DFT results

When the (010) surface plane of AlGa2AsTe3 in Cm, #8 (8.2 Å film) is calculated with DFT (PBEsol), the electron affinity is 4.2 eV. We ran HSE06 hybrid DFT on the (100) surface plane of Rb4OBr2 in I4/mmm, #139 (5.4 Å film) and found that its electron affinity is 1.2 eV. When the (100) surface plane of Al3In2P2As3 in Imm2, #44 (8.1 Å film) is calculated with HSE06 hybrid DFT, the electron affinity is 3.9 eV. We ran SG4 on a (11-20) film of HgAsP (about 9 Å thick (on the ordered crystal's own axes)) and found that its electron affinity is 4.3 eV. We ran HSE03 on the (100) surface plane of CaKAs in P4/nmm, #129 (5.1 Å film) and found that its electron affinity is 1.7 eV. We ran r²SCAN+rVV10 on the (10-11) surface plane of Bi2BaO6 in P-31m, #162 (3.7 Å film) and found that its electron affinity is 5.1 eV. We ran r2SCAN meta-GGA on a (11-20) film of BiTlNaRb (about 11 Å thick (on the ordered crystal's own axes), with In for the outermost Na) and found that its electron affinity is 3.0 eV. When the (100) surface plane of HgAg2GeTe4 in I-42m, #121 (6.3 Å film) is calculated with HSE12s, the electron affinity is 4.1 eV. When the (101) surface plane of WCaO4 in I41/a, #88 (4.7 Å film) is calculated with WC, the electron affinity is 2.4 eV. When a sheet of In2BiSbTe6 is calculated with DFT-LDA (remark: doubtful), the electron affinity is 5.0 eV. When the (001) surface plane of SiGe in P4122, #91 (6.9 Å film, hydrogen-capped) is calculated with DFT-LDA, the electron affinity is 3.4 eV. We ran DFT (PBEsol) on the (10-10) surface plane of Cd3SSeTe in P63mc, #186 (11.3 Å film) and found that its electron affinity is 4.4 eV. We ran r²SCAN+rVV10 on the (001) surface plane of ScSe2 in C2/m, #12 (5.2 Å film) and found that its electron affinity is 4.2 eV. When the (100) surface plane of BaS3 in Aea2, #41 (3.4 Å film) is calculated with r2SCAN meta-GGA, the electron affinity is 2.9 eV. When the (110) surface plane of WHfO4 in I41md, #109 (9.6 Å film) is calculated with WC, the electron affinity is 4.1 eV. We ran optB88-vdW on the (110) surface of BaSiF6 in Fm-3m (12.1 Å film) and found that its electron affinity is 2.8 eV. When a sheet of SnPt3S2Se6 in Pm (2 layers) is calculated with r²SCAN+D3(BJ) (remark: doubtful), the electron affinity is 5.0 eV. When the (100) surface plane of CuFrO in Cmcm, #63 (9.1 Å film) is calculated with MS0, the electron affinity is 1.5 eV. We ran DFT (PBEsol) on the (100) surface plane of VNbO5 in P4/nmm, #129 (16.9 Å film) and found that its electron affinity is 5.8 eV. When the (001) surface plane of UPO4Cl in Cmcm, #63 (3.5 Å film) is calculated with HSE06 hybrid DFT, the electron affinity is 4.0 eV. When the (11-20) surface plane of Al3InAs3Sb in P3m1, #156 (8.3 Å film) is calculated with N12-SX, the electron affinity is 3.4 eV. We ran TASK on a sheet of Ga2InTe2Se in Cm, #8 (2 layers) and found that its electron affinity is 3.1 eV. When the (010) surface plane of Hg2MgSeTe2 in Cm, #8 (6.8 Å film) is calculated with PBEsol+D3, the electron affinity is 4.0 eV. We ran r²SCAN+D3(BJ) on a sheet of Sn4GeS5Se5 in Cm, #8 (1 layer) (remark: doubtful) and found that its electron affinity is 5.6 eV. When the (010) surface plane of SnPb2S3 in Pmmn, #59 (18.6 Å film) is calculated with HSE06 hybrid DFT, the electron affinity is 2.9 eV. When the (100) surface of In2PAs in Pmn21 (6.3 Å film) is calculated with DFT (PBEsol), the electron affinity is 4.6 eV. We ran r²SCAN+D3(BJ)-ATM on the (10-10) surface of BaRuV2O8 in P-3m1 (4.8 Å film) and found that its electron affinity is 5.1 eV. When the (001) surface of pyrite-type PbO2 in Pa-3 (10.8 Å film) is calculated with DFT (PBEsol), the electron affinity is 7.5 eV. When the (100) surface plane of SnMgO2 in Ama2, #40 (14.5 Å film) is calculated with DFT (PBEsol), the electron affinity is 2.7 eV. We ran rVV10 on a sheet of Mo2SSe2Te in Cm, #8 (2 layers) (remark: doubtful) and found that its electron affinity is 4.4 eV. We ran HSE06 hybrid DFT on the (11-20) surface of Hf2PtNiSi2 in R3m (10.4 Å film) and found that its electron affinity is 3.8 eV. When a (11-20) film of Cs2KI3 (about 10 Å thick ({110} on the underlying cubic axes)) is calculated with HSE06 hybrid DFT, the electron affinity is 1.4 eV.